Calculated properties

amorphous HfO2 with 6.7×10¹⁴ OH/cm², reaction Hf(NEtMe)4 → Hf(NEtMe)3* + NEtMe* (Hf(NEtMe)4 = tetrakis(ethylmethylamido)hafnium), 1.19 nm² cell, gas at 10 Pa; transition-state theory on rev-vdW-DF2//r²SCAN+rVV10 (remark: this method missed its lab check on sticking probabilities; crowded by its periodic images; includes a rearrangement of the surface; one patch of a glass that a learned potential made; the product can fall back, so it assumes a further step that takes 1 s; with estimated vibrations); log10 of the site-normalised net rate (s⁻¹) at 150 °C, parallel reactions not considered: -15.8; log10 of the site-normalised net rate (s⁻¹) at 250 °C, parallel reactions not considered: -15.9; log10 of the site-normalised net rate (s⁻¹) at 350 °C, parallel reactions not considered: -16.6; log10 of the site-normalised net rate (s⁻¹) at 450 °C, parallel reactions not considered: -17.1
TiN(111), with a full layer of O in the places of the next N, and H on one O in three, carrying the product of O-H* + CoCp2 → O-Co(C5H5)* + CpH, reaction Co(C5H5)* + H2 → CoH* + CpH, 0.93 nm² cell, gas at 10 Pa; transition-state theory on rev-vdW-DF2//r²SCAN+rVV10 (remark: not checked against measurements; the precursor's own reaction is doubtful; the reference surface isn't in its lowest form); log10 of the site-normalised net rate (s⁻¹) at 150 °C, parallel reactions not considered: -14.1; log10 of the site-normalised net rate (s⁻¹) at 250 °C, parallel reactions not considered: -12.6; log10 of the site-normalised net rate (s⁻¹) at 350 °C, parallel reactions not considered: -9.5; log10 of the site-normalised net rate (s⁻¹) at 450 °C, parallel reactions not considered: -7.3